Calculated properties

Q: What does PBEsol give for Ta2NbSbO10 [Pm] (+3% biaxial strain in the (010) plane)?
A: The volume per atom is 17.6 Å³/atom.

Q: What does r²SCAN give for Au2CuIn [I4/mmm]?
A: The volume per atom is 17.0 Å³/atom.

Q: What does SevenNet-l3i5 (machine-learned potential) give for AuCo3Hf4 [Pm]?
A: The volume per atom is 17.1 Å³/atom.

Q: What does r²SCAN give for Al3Sb2As [Cmcm] (-1.2% uniaxial strain along [001])?
A: The volume per atom is 21.5 Å³/atom.

Q: What does PBEsol give for HgMg4PbSe4Te2 [Cm] (+3% isotropic strain within the (010) plane)?
A: The volume per atom is 31.0 Å³/atom.

Task: estimate the r²SCAN result for CdPb3Se4 [I4/mmm] (external pressure of 8 GPa).
Answer: volume per atom 24.9 Å³/atom

Q: What does PBEsol give for Al2GeS4 [C2/m]?
A: The volume per atom is 18.8 Å³/atom.

Q: What does LDA give for Co5Fe2Ni [I4/mmm]?
A: The volume per atom is 10.1 Å³/atom.